Computed values

1. chromium monoboride(001) slab (#63), 8.7 Å film: DFT (r2SCAN) (remark: doubtful: it includes the strain energy of another functional's geometry) surface energy 3.7 J m-2
2. B33 ZrNi(010) slab (#63), 5.0 Å film: DFT (LDA) (remark: doubtful: it includes the strain energy of another functional's geometry) surface energy 1.8 J m-2
3. bismuth oxyselenide(101) slab (#139), 11.1 Å film: PBE+D3(BJ) (remark: doubtful: it includes the strain energy of another functional's geometry) surface energy 0.8 J m-2
4. VCoSi(010) slab (#62), 5.3 Å film: MACE-MPA-0 (machine-learned potential) surface energy 2.6 J m-2
5. Ta3V2C5 (Immm), (001) surface, 15.3 Å film: DFT-PBE (remark: doubtful: it includes the strain energy of another functional's geometry) surface energy 3.5 J m-2
6. anatase IrO2 (I41/amd), (001) surface, 9.6 Å film: DFT-PBEsol surface energy 1.5 J m-2
7. ordered Ge0.5Si0.5O2(100) slab (#113), 6.5 Å film: DFT (r2SCAN) (remark: doubtful: it includes the strain energy of another functional's geometry) surface energy 1.3 J m-2
8. B2 TiRu(110) slab (#221), 8.7 Å film: MACE-MPA-0 (machine-learned potential) surface energy 2.4 J m-2
9. ordered WGe0.5Si1.5(010) slab (#38), 4.6 Å film: DFT-PBEsol (remark: doubtful: it includes the strain energy of another functional's geometry) surface energy 2.3 J m-2
10. CuPt-ordered GaAs0.5Sb0.5(11-20) slab (#160), 4.2 Å film: revPBE (remark: doubtful: it includes the strain energy of another functional's geometry) surface energy 0.3 J m-2
11. monoclinic GaAlO3(100) slab, 11.8 Å film: WC (remark: doubtful: it includes the strain energy of another functional's geometry) surface energy 0.5 J m-2
12. TiVO4(010) slab (#65), 9.9 Å film: DFT-PBE surface energy 0.4 J m-2
13. α-zirconium monosilicide(001) slab, 10.6 Å film: WC (remark: doubtful: it includes the strain energy of another functional's geometry) surface energy 2.5 J m-2
14. ordered CuTe0.5Se0.5(11-20) slab (#187), 10.1 Å film: DFT-PBEsol (remark: doubtful: it includes the strain energy of another functional's geometry) surface energy 0.8 J m-2
15. Li2TaSbO6 (R-3), (11-20) surface, 7.8 Å film: DFT-PBEsol surface energy 1.5 J m-2
16. YCu2Ge2(100) slab (#139), 6.0 Å film: PET-OMat-S (machine-learned potential) surface energy 1.3 J m-2
17. KAgSiO3(001) slab (#15), 10.0 Å film: DFT-PBE (remark: doubtful: it includes the strain energy of another functional's geometry) surface energy 0.0 J m-2
18. ordered CdS0.5Se0.5(11-20) slab (#156), 4.2 Å film: PET-OMat-S (machine-learned potential) surface energy 0.2 J m-2
19. Ag3Cd (P63/mmc), (0001) surface, 4.8 Å film: WC (remark: doubtful: it includes the strain energy of another functional's geometry) surface energy 0.9 J m-2
20. galena (lead(II) sulfide), (110)-oriented surface, 4.3 Å film: DFT-PBE surface energy 0.2 J m-2
21. Ti2RuCu (P4/mmm), (110) surface, 6.5 Å film: DFT (r2SCAN) surface energy 2.1 J m-2
22. B2 MgY (Pm-3m), (110) surface, 8.1 Å film: DFT-PBEsol (remark: doubtful: it includes the strain energy of another functional's geometry) surface energy 1.0 J m-2
23. gallium antimonide(100) slab (#119), 13.6 Å film: DFT-PBEsol surface energy 0.5 J m-2
24. ordered HgSe0.5Te0.5(11-20) slab (#156), 11.2 Å film: PBE+D3(BJ) (remark: doubtful: it includes the strain energy of another functional's geometry) surface energy 0.2 J m-2